Crystal, Space group, Theory, Result
Er2Au5F21, P-1, r2SCAN, average atomic basin volume of erbium from Bader analysis 11.6 Å3; average atomic basin volume of gold from Bader analysis 18.3 Å3; average atomic basin volume of fluorine from Bader analysis 13.6 Å3
La6SiSb2S3, C2/m, r2SCAN+rVV10, average atomic basin volume of lanthanum from Bader analysis 23.6 Å3; average atomic basin volume of silicon from Bader analysis 36.3 Å3; average atomic basin volume of antimony from Bader analysis 41.2 Å3; average atomic basin volume of sulfur from Bader analysis 30.5 Å3
Ba3PdAg, Cmcm, r2SCAN, average atomic basin volume of barium from Bader analysis 36.6 Å3; average atomic basin volume of palladium from Bader analysis 42.8 Å3; average atomic basin volume of silver from Bader analysis 50.1 Å3
SnSe3, P2_1/m, r2SCAN+rVV10, average atomic basin volume of tin from Bader analysis 22.0 Å3; average atomic basin volume of selenium from Bader analysis 29.0 Å3
Sr2LaAl2Sb4, C2/m, r2SCAN+rVV10, average atomic basin volume of strontium from Bader analysis 21.9 Å3; average atomic basin volume of lanthanum from Bader analysis 23.9 Å3; average atomic basin volume of aluminum from Bader analysis 12.8 Å3; average atomic basin volume of antimony from Bader analysis 46.4 Å3
PdAu2Bi, F-43m, r2SCAN, average atomic basin volume of palladium from Bader analysis 17.6 Å3; average atomic basin volume of gold from Bader analysis 19.9 Å3; average atomic basin volume of bismuth from Bader analysis 20.0 Å3
BaFeSn2F8, P-1, r2SCAN+U, average atomic basin volume of barium from Bader analysis 25.0 Å3; average atomic basin volume of iron from Bader analysis 10.5 Å3; average atomic basin volume of tin from Bader analysis 21.1 Å3; average atomic basin volume of fluorine from Bader analysis 14.7 Å3
C8H30N4O12P4, P-1, r2SCAN+rVV10, average atomic basin volume of carbon from Bader analysis 8.5 Å3; average atomic basin volume of hydrogen from Bader analysis 3.8 Å3; average atomic basin volume of phosphorus from Bader analysis 3.4 Å3; average atomic basin volume of oxygen from Bader analysis 16.5 Å3; average atomic basin volume of nitrogen from Bader analysis 12.6 Å3